transition-state theory on optB88-vdW//r²SCAN+rVV10 gives (2,4-dimethylpentadienyl)(ethylcyclopentadienyl)ruthenium adsorbed on a full inhibitor layer of ethanol (bound by EtOH → C2H5O* + ½ H2; 6.7 per nm²) on clean TiN(100) (supercell area of 1.78 nm²) (remark: not checked against measurements; with estimated vibrations) a lg(k_des/s⁻¹), molecular desorption, T = 150 °C of 11.5 and a lg(k_des/s⁻¹), molecular desorption, T = 250 °C of 12.9. transition-state theory on optB88-vdW//r²SCAN+rVV10 predicts that tetrakis(dimethylamido)hafnium adsorbed on a full inhibitor layer of trimethoxy(propyl)silane (bound by Si(nPr)(OMe)3 → SiC6H15O3* + ½ H2; 1.8 per nm²) on bare Pt(111) surface (supercell area of 1.67 nm²) (remark: not checked against measurements; with estimated vibrations) has a lg(k_des/s⁻¹), molecular desorption, T = 150 °C of 10.2 and a lg(k_des/s⁻¹), molecular desorption, T = 250 °C of 12.7. transition-state theory on optB88-vdW//r²SCAN+rVV10 predicts that HfCl4 adsorbed on a full inhibitor layer of ethanol (bound by EtOH → C2H5O* + ½ H2; 5.9 per nm²) on bare Mo(110) surface (supercell area of 1.54 nm²) (remark: not checked against measurements; with estimated vibrations) has a lg(k_des/s⁻¹), molecular desorption, T = 150 °C of 10.8, a lg(k_des/s⁻¹), molecular desorption, T = 250 °C of 11.9 and a lg(k_des/s⁻¹), molecular desorption, T = 350 °C of 12.6. transition-state theory on optB88-vdW//r²SCAN+rVV10 predicts that tetrakis(dimethylamido)hafnium adsorbed on a full inhibitor layer of pivalic acid (bound by tBuCOOH + OH* → C5H9O2* + H2O; 2.8 per nm²) on amorphous SiO2 with 4.1 OH per nm² (1.45 nm² cell) (remark: not checked against measurements; one patch of a glass that a learned potential made; the slab has a lower form; with estimated vibrations) has a lg(k_des/s⁻¹), molecular desorption, T = 150 °C of 6.8, a lg(k_des/s⁻¹), molecular desorption, T = 250 °C of 9.2 and a lg(k_des/s⁻¹), molecular desorption, T = 350 °C of 10.8. transition-state theory on optB88-vdW//r²SCAN+rVV10 predicts that (cyclopentadienyl)trimethoxohafnium adsorbed on a full inhibitor layer of bis(dimethylamino)dimethylsilane (bound by SiMe2(NMe2)2 → SiC4H12N* + C2H6N*; 1.3 per nm²) on bare W(110) surface (supercell area of 1.48 nm²) (remark: not checked against measurements; with estimated vibrations) has a lg(k_des/s⁻¹), molecular desorption, T = 150 °C of 10.3, a lg(k_des/s⁻¹), molecular desorption, T = 250 °C of 11.8 and a lg(k_des/s⁻¹), molecular desorption, T = 350 °C of 12.9. transition-state theory on rev-vdW-DF2//r²SCAN+rVV10 predicts that H2 adsorbed on Si(100)-(2×1), with one H on each dimer atom, carrying the product of Mo(CO)6 → Mo(CO)5* + CO (supercell area of 1.18 nm²) (remark: not checked against measurements) has a lg(k_des/s⁻¹), molecular desorption, T = 150 °C of 12.3, a lg(k_des/s⁻¹), molecular desorption, T = 250 °C of 12.2, a lg(k_des/s⁻¹), molecular desorption, T = 350 °C of 12.2 and a lg(k_des/s⁻¹), molecular desorption, T = 450 °C of 12.1. transition-state theory on ωB97M-V//r²SCAN+rVV10 predicts that tetrakis(dimethylamido)hafnium adsorbed on a full inhibitor layer of (dimethylamino)trimethylsilane (bound by SiMe3(NMe2) + H* → SiC3H9* + C2H7N; 3.9 per nm²) on amorphous Ta2O5 surface with an OH density of 4.7 nm⁻² (supercell area of 1.27 nm²) (remark: not checked against measurements; one patch of a glass that a learned potential made; the slab has a lower form; with estimated vibrations) has a lg(k_des/s⁻¹), molecular desorption, T = 150 °C of 10.8 and a lg(k_des/s⁻¹), molecular desorption, T = 250 °C of 12.4. transition-state theory on optB88-vdW//r²SCAN+rVV10 gives tetrakis(dimethylamido)hafnium adsorbed on a full inhibitor layer of trimethoxy(propyl)silane (bound by Si(nPr)(OMe)3 + H* → SiC5H13O2* + CH4O; 2.3 per nm²) on hydroxylated m-ZrO2(-111), bridging OH coverage 4.5 nm⁻² (supercell area of 1.33 nm²) (remark: not checked against measurements; with estimated vibrations) a lg(k_des/s⁻¹), molecular desorption, T = 150 °C of 10.8 and a lg(k_des/s⁻¹), molecular desorption, T = 250 °C of 12.4. transition-state theory on rev-vdW-DF2//r²SCAN+rVV10 gives (benzene)(1,3-cyclohexadiene)ruthenium adsorbed on a full inhibitor layer of acetylacetone (enol) (bound by Hacac + NH2* → C5H7O2* + NH3; 3.4 per nm²), less one molecule per cell, on amorphous Si3N4 with 4.3×10¹⁴ cm⁻² NH2 and 4.3×10¹⁴ cm⁻² NH (supercell area of 1.16 nm²) (remark: not checked against measurements; one patch of a glass that a learned potential made; the slab has a lower form; with estimated vibrations) a lg(k_des/s⁻¹), molecular desorption, T = 150 °C of 12.7. transition-state theory on HSE06-D3(BJ)//r²SCAN+rVV10 gives H2 adsorbed on AlN(0001), with NH2 on three in four of the top Al atoms and NH3 on the rest, carrying the product of N-H* + MoF6 → N-MoF5* + HF (1.00 nm² cell) (remark: not checked against measurements; the polar slab has an unscreened field; the precursor's own reaction is doubtful; the reference surface relaxed to a lower form) a lg(k_des/s⁻¹), molecular desorption, T = 150 °C of 12.9, a lg(k_des/s⁻¹), molecular desorption, T = 250 °C of 13.0, a lg(k_des/s⁻¹), molecular desorption, T = 350 °C of 13.0 and a lg(k_des/s⁻¹), molecular desorption, T = 450 °C of 12.9. transition-state theory on optB88-vdW//r²SCAN+rVV10 predicts that bis(ethylcyclopentadienyl)ruthenium adsorbed on a full inhibitor layer of 1-hexyne (bound by BuCCH → C6H9* + ½ H2; 6.1 per nm²) on bare Cu(111) surface (supercell area of 1.48 nm²) (remark: not checked against measurements; with estimated vibrations) has a lg(k_des/s⁻¹), molecular desorption, T = 150 °C of 12.8. transition-state theory on optB88-vdW//r²SCAN+rVV10 predicts that MoCl5 adsorbed on a full inhibitor layer of hexanethiol (bound by HexSH + OH* → C6H13S* + H2O; 4.5 per nm²) on amorphous Al2O3 surface with an OH density of 7.2 nm⁻² (supercell area of 1.11 nm²) (remark: not checked against measurements; one patch of a glass that a learned potential made; the adsorbed precursor has a lower state, perhaps behind a barrier; the slab has a lower form; with estimated vibrations) has a lg(k_des/s⁻¹), molecular desorption, T = 250 °C of 11.0, a lg(k_des/s⁻¹), molecular desorption, T = 400 °C of 12.3 and a lg(k_des/s⁻¹), molecular desorption, T = 550 °C of 13.0. transition-state theory on rev-vdW-DF2//r²SCAN+rVV10 gives MoCl5 adsorbed on HfO2(-111) (monoclinic, chlorinated, terminal Cl 2.3/nm², bridging Cl 6.9/nm²) (supercell area of 1.31 nm²) (remark: not checked against measurements; includes the strain of a crowded layer) a lg(k_des/s⁻¹), molecular desorption, T = 150 °C of 12.8. transition-state theory on optB88-vdW//r²SCAN+rVV10 predicts that tricarbonyl(trimethylenemethane)ruthenium adsorbed on a full inhibitor layer of butanethiol (bound by BuSH + OH* → C4H9S* + H2O; 5.2 per nm²), less one molecule per cell, on amorphous InGaZnO4 surface with an OH density of 6.9 nm⁻² (supercell area of 1.16 nm²) (remark: not checked against measurements; one patch of a glass that a learned potential made; the slab has a lower form; with estimated vibrations) has a lg(k_des/s⁻¹), molecular desorption, T = 150 °C of 11.2 and a lg(k_des/s⁻¹), molecular desorption, T = 250 °C of 12.4. transition-state theory on rev-vdW-DF2//r²SCAN+rVV10 predicts that tricarbonyl(trimethylenemethane)ruthenium adsorbed on a full inhibitor layer of butanal (bound by butanal → C4H7O* + ½ H2; 3.8 per nm²) on bare Ru(0001) surface (supercell area of 1.57 nm²) (remark: not checked against measurements; with estimated vibrations) has a lg(k_des/s⁻¹), molecular desorption, T = 150 °C of 12.7.